DFT results

Crystal & Case & Theory & Remark & O–O bond length [angstrom] & ω_max of the defect (harmonic, host fixed) [cm-1] & Mean Bader atomic charge Q_B of the specified O atoms [e] \\
\hline
self-trapped holes (peroxide, charge state +2) in amorphous Ga-Zn-O (Ga:Zn = 1:1) & charge +2, as a peroxide ion, with O bonded to Zn at 1.95 Å, Zn at 1.97 Å, and O bonded to Ga at 1.85 Å, Zn at 2.44 Å & r2SCAN & a learned potential made the glass; the holes would rather be in the valence band & 1.491 & 885 & -0.69 \\